Simulation summary

We ran HSE12s on a (100)-oriented surface of CsK2Au2 [Cmc21] (7.7 Å film) and found that its work function is 1.89 eV. We ran DFT-HSE06 on the (0001) surface of Mg3YCu3 [P63/m] (6.5 Å film) and found that its work function is 3.62 eV.